Crystal  Space group  Case  Method  Remark  Result
Fe$_5$MnPd$_2$  Pmmm  -  r²SCAN  -  average volume per atom 13.2 Å3/atom
Al$_3$PtTaTi  P-3m1  P-3m1 configuration, 62% heteroatomic pairs  rSCAN  doubtful: it includes the strain energy of another functional's geometry  energy per atom referenced to the P63mc atomic arrangement -7.575 meV atom⁻¹
GeSi$_5$W$_3$  I4mm  -  PBEsol  -  average volume per atom 13.6 Å3/atom
FeInO4  I41md  -  OFR2  -  magnetic moment 0.00 μB/atom
B$_4$CrSc  Cmmm  -  LDA  -  mean density of states in a window of roughly ±0.4 eV centred on E$_F$ 0.250 states/eV per atom
Te$_9$V$_2$  C2/c  -  HSE03  -  theoretical bandgap 0.54 eV
Cd2Pb3S3Se2  Imm2  on the lattice of Cd2Hg3S3Se2  PBEsol  -  average electron effective mass 0.50 m_0
CdCu$_2$O$_4$Sn  Imm2  -  r²SCAN  not the ground state  average volume per atom 15.8 Å3/atom
NbU$_2$  P6/mmm  -  HSE06  -  average volume per atom 18.7 Å3/atom
CaF$_{12}$Ni$_4$Sr  C2/m  -  HSE06  -  a-axis lattice constant 11.43 Å; cell parameter along the b axis 9.104 Å; lattice parameter c 5.251 Å; mass per unit volume 4.038 g cm⁻³; mean distance to the closest neighbouring atom 2.043 Å; lattice angle β of the conventional cell 117.3 degrees
YOI  R-3m  +2.4% biaxial strain in the (0001) plane  HSE06+D3(BJ)  -  theoretical bandgap 3.46 eV
C$_4$H$_9$N  P2$_1$/c  [100], [010] shear strain component = +4.5%  non-SCC DFTB+LJ (tight binding)  doubtful: the cell may not be fully relaxed  theoretical bandgap 13.58 eV